When OsCeSi in P4/nmm is calculated with r²SCAN, the reflectance at 450 nm is 44 %, the reflectance at 550 nm is 41 %, the reflectance at 633 nm is 46 % and the reflectance at 650 nm is 47 %. We ran r²SCAN on Al<sub>9</sub>Mn<sub>2</sub>La in P6/mmm and found that its maximum ρλ over the transport axes is 47.2 ×10⁻¹⁶ Ω m². When Ca2RhAs2 in C2/m is calculated with r²SCAN, the σ<sub>abs</sub>/V for a small spherical nanoparticle in water at λ = 400–700 nm is 19 μm²/μm³ and the σ<sub>abs</sub>/V for a small spherical nanoparticle in water at λ = 700–1350 nm is 7.5 μm²/μm³. When ordered SnSe<sub>1.5</sub>S<sub>0.5</sub> in Pm is calculated with r²SCAN+rVV10, the C11 is 27.5 GPa, the C12 is 12.2 GPa, the C13 is 12.3 GPa, the C22 is 116 GPa, the C23 is 31.6 GPa and the C33 is 117 GPa. When K2Ca(CO3)2 in R-3m is calculated with r²SCAN, the electric field gradient asymmetry η at the carbon nucleus is 0.00, the electric field gradient (EFG) V<sub>zz</sub> at oxygen nuclei is 12.3 ×10²¹ V/m², the electric field gradient asymmetry η at the oxygen nucleus is 0.99, the absolute value of the nuclear quadrupole coupling constant of oxygen is 7.60 MHz and the frequency of the uppermost O NQR line is 2.01 MHz. We ran r²SCAN on NaTcO<sub>5</sub>P in C2/c and found that its largest sphere-integrated spin magnetisation is 1.39 μ_B and its min E(other magnetic orders) − min E(altermagnetic orders) is -9.3 meV per magnetic atom. When KNaCmF<sub>6</sub> in P-3 is calculated with r²SCAN, the V/N is 14.1 A^3/atom. We ran r²SCAN on InPd<sub>2</sub>Lu<sub>2</sub> in P4/mbm and found that its N_5d(E<sub>F</sub>) of Lu in states/(eV·Lu atom) is 0.53, its N_4f(E<sub>F</sub>) of Lu in states/(eV·Lu atom) is 0.002, its N_4d(E<sub>F</sub>) of Pd in states/(eV·Pd atom) is 0.11, its N_5s(E<sub>F</sub>) of In in states/(eV·In atom) is 0.034 and its N_5p(E<sub>F</sub>) of In in states/(eV·In atom) is 0.55.